formula, space group, case, theory, remark, "equilibrium activation energy of diffusion by vacancies, from its most stable site [eV]"
Ag, Fm-3m, dissolved Ca, RPBE on r²SCAN geometries, the same calculation in r2SCAN missed its lab check on differences between solutes, 0.96
Os, P63/mmc, dissolved Na, DFT-r2SCAN, this method missed its lab check on differences between solutes, 5.83
W, Pm-3n, dissolved Mn, optB86b-vdW on r²SCAN geometries, the same calculation in r2SCAN missed its lab check on differences between solutes, 6.29